First-principles data

crystal & space group & functional & result \\
\hline
Al8BC6N & P3m1 & r²SCAN+rVV10 & formation energy -0.3 eV/atom \\
InBa$_2$F$_7$ & #62 & r2SCAN meta-GGA & net magnetic moment 0.0 μB/atom \\
Sn$_2$AuSiAs$_3$ & #7 & r²SCAN+rVV10 & formation energy 0.0 eV/atom \\
CaZn3Fe8O16 & C2 & r²SCAN+U & net magnetic moment 1.1 μB/atom \\